DFT results

Ti_Ni in a-Ni55W45, arithmetic mean over sites by r2SCAN (remark: not checked against measurements; a learned potential made the glass; only 2 sites gave a value; sites were chosen for an easy hop of the host's atom) => binding energy to a neighboring Ni vacancy (positive = attractive) 0.02 eV